CsZnP (space group P-6m2), -1.6% uniaxial strain along [1-100] | HSE06 | calculated minimum direct band gap: 1.431 eV | hole effective mass m_h* harmonically averaged over directions: 0.283 m_e | strain energy E_s: 2.039 meV/atom | uniaxial stress (+ tensile, − compressive): -1.432 GPa
wurtzite lithium bromide | PBEsol | lattice parameter along the a axis: 4.138 Å | lattice constant c: 6.609 Å | ρ_calc: 2.943 g cm⁻³ | average distance from each atom to its closest neighbor: 2.514 Å | shortest Br nearest-neighbour distance: 2.514 Å | maximum distance from Br to its first-shell neighbors: 2.521 Å; vs measured: LiBr (NaCl structure, Fm-3m): density 3.464 g/cm³